Computed values

formula	symmetry	theory	result
CaEu2Zn	P4/mmm	DFT (r2SCAN)	modulus of rigidity 16 GPa; elastic modulus (E) 39 GPa
LiNbO2	P6_3/mmc	HSE06 with spin-orbit coupling	theoretical bandgap 2.34 eV